r²SCAN on HSE06 geometries predicts that the Ir interstitial (Irᵢ) in α-Al₂O₃ [R3̄c, No. 167] (charge +2, spin 1/2, about Ci symmetry, nucleus: Al with 6 O at 1.81 to 2.09 Å, 2.87 Å from the atom with the most spin, mean of 2 alike) has a ²⁷Al quadrupolar coupling constant of 2.77 MHz and a Voronoi spin population of the atom of -0.001 electrons.
DFT-HSE06 gives W at the Al position (WAl) in wurtzite AlN (charge 0, spin 3/2, about Cs symmetry, nucleus: Al with 4 N at 1.87 to 1.90 Å, 3.18 Å from the atom with the most spin, mean of 2 alike) (remark: the ground state is unsure) a ²⁷Al quadrupolar coupling constant of -2.52 MHz, a quadrupole asymmetry parameter of 0.27, a Voronoi spin population of the atom of 0.015 electrons, a site-projected net spin of s character (PAW sphere) of 0.004 electrons, a p-orbital spin population in the atom's PAW sphere of 0.006 electrons and a d contribution to the site's PAW-sphere spin magnetisation of 0.002 electrons.